Calculated properties

[MACE-MPA-0 (machine-learned potential)] trigonal ordered In0.5Ga0.5P0.375As0.625 in P3m1, neutral In-on-As antisite defect (In_As) (site 3 of 5), 48-atom simulation cell, with respect to the elemental phases: ΔEf = 1.78 eV
[HSE] tetragonal HfNbRh6 in P4/mmm, neutral Hf-on-Nb antisite defect (Hf_Nb), 32-atom simulation cell, with respect to the elemental phases (remark: doubtful: it includes the strain energy of another functional's geometry): ΔEf = -0.84 eV